r²SCAN+D4 predicts that the point defect Va(Hg)^{0} (site 5 of 5) in Hg5ZnTe6 in P3m1, trigonal (48-atom cell) (remark: doubtful: the moment doesn't fit the electron count, so bands are partly filled on this k-mesh) has a calculated gap between the highest occupied and lowest unoccupied levels of 0.000 eV.
r²SCAN gives L12 Ni3In a near-Fermi-level density of states (DOS, window half-width ≈ 0.4 eV) of 0.743 states/eV per atom, a spin polarization near EF of -52.40 % and a largest atomic spin magnetic moment of 0.340 μB.